## amorphous In-Ga-Zn oxide (In:Ga:Zn = 3:1:1), O atom (bonded to 3 In and 1 Ga; 2.70 Å from the defect) at an O vacancy holding one H (charge +1; as H on metal; the missing O was bonded to 3 In; nearest metals In at 2.1 Å, In at 2.1 Å, In at 2.1 Å, Ga at 3.5 Å and In at 3.8 Å)
r2SCAN results
remark: not checked against measurements; a learned potential made the glass; without the cell's charged background, about 0.2 eV higher per unit of positive charge; with the core hole its sign may differ
initial-state oxygen 1s core-electron binding energy minus its mean value in the film without defects: 0.41 eV
initial-state ΔBE(O 1s) vs. the same atom without the defect: 0.17 eV

## gaseous PtOF2, name: difluorooxoplatinum
ωB97M-V without VV10//ωB97X-D3(BJ) results
remark: not checked against measurements
mean static electronic polarizability ⟨α⟩: 5.89 Å³